gaseous PtBr⁺, triplet, cation of: platinum monobromide by ωB97M-V//ωB97X-D3(BJ) (remark: the singlet is spin-contaminated, so the true gap is probably about twice this) -> electronic energy of the singlet relative to the triplet 0.12 eV
formation of the Br⁺ fragment ion from gaseous SnH2Br2⁺ by neutral loss of SnH2Br by ωB97M-V//ωB97X-D3(BJ) (remark: not checked against measurements) -> dissociation energy at 0 K 5.03 eV
MoO(NH2)(OH) adsorbed on Mo/N-terminated β-Mo2N(001) by rev-vdW-DF2 (remark: this method missed its lab check) -> formation energy (against Mo(s), NH3(g), H2O(g) and H2(g)) -2.94 eV
the gas-phase ion-pair formation e⁻ + Hf(tBu)Cl3 → Hf(tBu)Cl2⁺ (rearranged) + Cl⁻ + e⁻ by PBE0-D3(BJ)//ωB97X-D3(BJ) (remark: not checked against measurements) -> thermochemical threshold energy at 0 K 8.30 eV
cubic MgO in Fm-3m, no. 225, chlorine in an interstitial position, μi = μi(pure element) for every species by HSE06 (remark: a lower state may be missing; not checked against measurements) -> formation energy with Fermi level at valence band top (charge -1) 12.63 eV
BCl3 on amorphous SiO2 with 2.1 trimethylsiloxy (OSiMe3) and 2.1 OH groups per nm², molecularly adsorbed at 0.69 per nm² by ωB97M-V//r²SCAN+rVV10 (remark: not checked against measurements; distant slab atoms move, so it may depend on the cell's size; one small patch, and a learned potential made the glass; the surface is metastable, as it has a lower form; at best metastable, as a reacted form is lower in r2SCAN+rVV10) -> adsorption energy (negative if bound) -0.84 eV
bare W(110), bis(cyclopentadienyl)dimethylhafnium adsorbed on a full inhibitor layer of (dimethylamino)trimethylsilane (bound by SiMe3(NMe2) → SiC5H14N* + ½ H2; 2.0 per nm²), 1.48 nm² cell by transition-state theory on r²SCAN+rVV10 (remark: not checked against measurements; with estimated vibrations) -> Arrhenius activation energy of molecular desorption (250 °C) 0.54 eV, log10 of the prefactor of molecular desorption in s⁻¹ (250 °C) 17.8, log10 of the rate constant of molecular desorption in s⁻¹ (150 °C) 11.3, log10 of the rate constant of molecular desorption in s⁻¹ (250 °C) 12.6
the reaction HF* → F* + H* on Si-terminated tetragonal MoSi2(112) precovered with 14.5 F per nm², 1.24 nm² cell by rev-vdW-DF2 (remark: the layer has a lower arrangement that the search missed; the surface itself rearranges; the layer rearranges into a higher form than its reference, and a lower one may exist; may include a further rebuilding of the surface) -> F-H distance in the transition state (breaking bond) 1.13 Å, magnitude of the transition state's imaginary frequency (rigid slab) 770 cm-1, net Bader charge on the adsorbate in the transition state -0.34 e, zero-point correction to the forward barrier -0.12 eV